Crystal & Symmetry & Case & Method & Result \\
\hline
Pd3AuCu & C2/c & - & DFT (r2SCAN) & mean atomic volume 15 Å^3/atom \\
PbCs$_2$F$_6$(11$\bar{2}$0) surface & P$\bar{3}$m1, No. 164 & 12.8 Å thin film & DFT (r2SCAN) & ionization energy 8.5 eV \\
NiTi$_2$As(100) surface & P2$_1$/m, No. 11 & 9.3 Å thin film & DFT (r2SCAN) & average nearest-neighbor distance ⟨d$_{NN}$⟩ 2.436 angstrom; slab thickness d between the centres of the outermost atoms 8.449 angstrom; shortest interatomic distance 2.362 angstrom \\
In3Al2P5 & C2/m & - & DFT (PBEsol) & unit-cell edge length a 12.46 angstrom; unit-cell parameter b 3.725 angstrom; unit-cell parameter c 9.244 angstrom; density 4.950 g cm⁻³; average nearest-neighbor distance ⟨d$_{NN}$⟩ 2.581 angstrom; conventional unit-cell parameter β 120.1 degrees \\